Simulation summary

r²SCAN molecular dynamics run on bare W(100), one impact of a neutral 25 eV He atom, incident along the normal, on a line that passes 0.70 Å from W at the top and 1.57 Å from W 1.5 Å below the top, slab at 0 K, depths below the host's highest atom, negative above it (remark: one trajectory, not a mean) finished: increase in potential energy at t = 10.8 fs = 4.02 eV, increase in potential energy at t = 12.8 fs = 2.87 eV, increase in potential energy at t = 18.9 fs = 2.75 eV, increase in potential energy at t = 25 fs = 3.11 eV, increase in potential energy at t = 31.4 fs = 0.53 eV, increase in potential energy at t = 37.2 fs = 0.42 eV
r²SCAN molecular dynamics run on (100)-oriented Si slab with a 2×1 reconstruction and every dimer atom singly terminated by Cl, one impact of a neutral 50 eV Ar atom, incident along the normal, on a line that passes 0.51 Å from Cl 1.9 Å above the top and 0.27 Å from Si at the top, slab at 0 K, depths below the host's highest atom, negative above it (remark: one trajectory, not a mean) finished: increase in potential energy at t = 0.8 fs = -0.01 eV, increase in potential energy at t = 5 fs = 0.08 eV, increase in potential energy at t = 9.2 fs = 1.14 eV, increase in potential energy at t = 13.5 fs = 7.67 eV, increase in potential energy at t = 18.7 fs = 22.86 eV, increase in potential energy at t = 27.9 fs = 5.30 eV
r²SCAN molecular dynamics run on bare Pt(111), one impact of a neutral 14.3 eV Xe atom, incident at 45° from the normal, on a line that passes 1.08 Å from Pt at the top and 1.87 Å from Pt at the top, slab at 0 K, depths below the host's highest atom, negative above it (remark: one trajectory, not a mean) finished: increase in potential energy at t = 315.3 fs = 3.05 eV